Computed values

Calculations on Sn substituting for Al in Ba2Mg3Al (space group R-3m) (1 in 4) with r²SCAN yield a density of states within about 0.4 eV of the Fermi energy of 0.739 states/eV per atom. Calculations on Hf4TaSe5Te5 (space group P3m1, #156) with HSE06+D3(BJ) yield a density of states within about 0.4 eV of the Fermi energy of 0.228 states/eV per atom. Calculations on Ti2C (space group Pnma, #62) with DFT-LDA yield a density of states within about 0.4 eV of the Fermi energy of 0.728 states/eV per atom. Calculations on ZrSn2Te2Se4 (space group Cm) with rev-vdW-DF2 yield a density of states within about 0.4 eV of the Fermi energy of 0.348 states/eV per atom.